Simulation summary

Q: What does MACE-MPA-0 (machine-learned potential) give for ScNbSn<sub>4</sub> (I422)?
A: The isotropic shear modulus μ (Hill approximation) is 27.79 GPa, the isotropic Young's modulus in the Voigt–Reuss–Hill (VRH) scheme is 72.37 GPa, the elastic stiffness c11 is 106.5 GPa, the elastic stiffness c12 is 56.59 GPa, the elastic stiffness c13 is 37.72 GPa and the elastic stiffness c33 is 82.37 GPa.

Task: estimate the PET-MAD-S 1.6 (machine-learned potential) result for silicon (Si).
Answer: isotropic shear modulus μ (Hill approximation) 56.01 GPa, isotropic Young's modulus in the Voigt–Reuss–Hill (VRH) scheme 138.2 GPa, energy difference ΔE with respect to the Cmcm phase -125.9 meV atom⁻¹, Poisson's ratio (Hill) 0.234, empirical-model Hv 8.457 GPa and aggregate compressional wave velocity V<sub>P</sub> 8.355 km/s
When it is measured, the shear modulus is 64.1 GPa, the Young's modulus is 161 GPa (polycrystal, approximate value), the Poisson's ratio is 0.27 (diamond, single crystal, 300 K), the Knoop hardness is 1150 kgf/mm² (diamond, 300 K) and the longitudinal speed of sound is 8.929 km/s (298 K, quasi-isotropic).

Q: What does PET-OMat-S (machine-learned potential) give for La<sub>2</sub>AuZn (P4/mmm)?
A: The isotropic shear modulus μ (Hill approximation) is 19.41 GPa, the isotropic Young's modulus in the Voigt–Reuss–Hill (VRH) scheme is 51.69 GPa, the elastic stiffness c11 is 81.61 GPa, the elastic stiffness c12 is 44.86 GPa, the elastic stiffness c13 is 40.27 GPa and the elastic stiffness c33 is 57.19 GPa.

Q: What does PET-OMat-S (machine-learned potential) give for NbTa<sub>5</sub>IrPt (Pmm2)?
A: The isotropic shear modulus μ (Hill approximation) is 98.64 GPa, the isotropic Young's modulus in the Voigt–Reuss–Hill (VRH) scheme is 256.8 GPa, the Poisson's ratio (Hill) is 0.302, the aggregate compressional wave velocity V<sub>P</sub> is 4.582 km/s, the v<sub>t</sub> (polycrystal) is 2.442 km/s and the Debye temperature from elastic constants is 313.6 K.